First-principles data

According to PET-MAD-S 1.6 (machine-learned potential), SrSnZnSb2 [Cmc21] has a formation enthalpy of -0.5 eV per atom.